Simulation summary

Calculations on the gas-phase reaction Pt(MeCp)Me3 + HF → Pt(MeCp)Me2F + CH4 with transition-state theory on CCSD(T)//PBE0-D3(BJ) (remark: not checked against measurements; the barrier from the reactants' complex may be much higher) yield a lg(k′/s⁻¹) at 200 °C and 100 Pa coreactant partial pressure, pseudo-first-order of -15.0, a lg(k′/s⁻¹) at 300 °C and 100 Pa coreactant partial pressure, pseudo-first-order of -11.9 and a lg(k′/s⁻¹) at 400 °C and 100 Pa coreactant partial pressure, pseudo-first-order of -9.7.
Calculations on the gas-phase reaction SiH3Me + NH3 → SiH2Me(NH2) + H2 with transition-state theory on ωB97M(2)//PBE0-D3(BJ) (remark: not checked against measurements; the barrier from the reactants' complex may be much higher) yield a lg(k′/s⁻¹) at 200 °C and 100 Pa coreactant partial pressure, pseudo-first-order of -16.3, a lg(k′/s⁻¹) at 300 °C and 100 Pa coreactant partial pressure, pseudo-first-order of -12.9 and a lg(k′/s⁻¹) at 400 °C and 100 Pa coreactant partial pressure, pseudo-first-order of -10.4.